compound; symmetry; functional; remark; E_f [eV/atom]
Ba₃SiSe; P3m1; RPBE; doubtful: it includes the strain energy of another functional's geometry; -0.73
GaB₇N₄P₄; Pmm2; PET-MAD-S 1.6+D3(BJ) (machine-learned potential); -; -0.40